Calculated properties

Calculations on Zr2CoSi2 (No. 12) with r2SCAN meta-GGA yield a slope of ln(magnetic moment) vs. ln(volume) of 2.42 and a bulk modulus B of 160 GPa.
Calculations on NbNiAl (No. 74) with r2SCAN meta-GGA yield a slope of ln(magnetic moment) vs. ln(volume) of 1.44 and a bulk modulus B of 187 GPa.
With r²SCAN+U, we obtain for InWO2 (No. 12) a slope of ln(magnetic moment) vs. ln(volume) of 0.25 and a bulk modulus B of 85.5 GPa.
With r2SCAN meta-GGA, we obtain for MnNiIrAl (F-43m) a slope of ln(magnetic moment) vs. ln(volume) of 0.32 and a bulk modulus B of 199 GPa.